First-principles data

At the r²SCAN level, the bound S–vacancy pair, with the vacancy on the Ta site, in hexagonal tantalum nitride (space group P-6m2) (S coordinated by 2 N) shows a d_min(S-N) of 1.88 Å and a S offset from the closest perfect-lattice Ta position (a vacancy) of 0.54 Å.